Calculated properties

compound & functional & calculated E$_{gap}$ [eV] & experiment \\
\hline
wurtzite MgTe & r2SCAN+rVV10 & 3.1 & band gap 3.49 eV (β, wurtzite, direct) \\